Calculated properties

BaTa$_6$O$_{16}$ [Amm2, orthorhombic]
functional: r2SCAN shifted to the HSE06 gap
onset of direct absorption at 1 per μm: 4.54 eV
calculated onset above band gap: 0.81 eV
onset of direct absorption at 10 per μm: 4.78 eV
direct absorption at 589 nm: 0.00 per μm
efficiency of an ideal solar cell 0.5 μm thick by direct absorption: 0.0 %

LiAg$_2$PS$_4$ [I$\bar{4}$, tetragonal]
functional: r2SCAN shifted to the HSE06 gap
onset of direct absorption at 1 per μm: 3.40 eV
calculated onset above band gap: 0.53 eV
onset of direct absorption at 10 per μm: 3.64 eV
direct absorption at 589 nm: 0.00 per μm
efficiency of an ideal solar cell 0.5 μm thick by direct absorption: 1.6 %

TbB$_3$O$_6$ [Pbcn, orthorhombic]
functional: r2SCAN shifted to the HSE06 gap
remark: 4f levels left out
onset of direct absorption at 1 per μm: 7.54 eV
calculated onset above band gap: 0.32 eV
onset of direct absorption at 10 per μm: 8.10 eV
direct absorption at 589 nm: 0.00 per μm
efficiency of an ideal solar cell 0.5 μm thick by direct absorption: 0.0 %

FrAl$_2$F$_7$ [P2/m, monoclinic]
functional: r2SCAN shifted to the HSE06 gap
onset of direct absorption at 1 per μm: 9.14 eV
calculated onset above band gap: 0.41 eV
onset of direct absorption at 10 per μm: 10.29 eV
direct absorption at 589 nm: 0.00 per μm
efficiency of an ideal solar cell 0.5 μm thick by direct absorption: 0.0 %